First-principles data

RbZn2GaS4 (rubidium zinc gallium sulfide) (C2/c), P substitutional on S (PS) by r2SCAN -> room-temperature linewidth of the acceptor emission band 0.38 eV
Al2 Cu1 Li1 S3 Se2 Zn1 (C2221), As substitutional on Se (AsSe) by the study of a defect (r²SCAN, along one configuration coordinate) -> room-temperature linewidth of the acceptor emission band 0.37 eV, total Huang-Rhys (HR) factor of the defect centre 13.6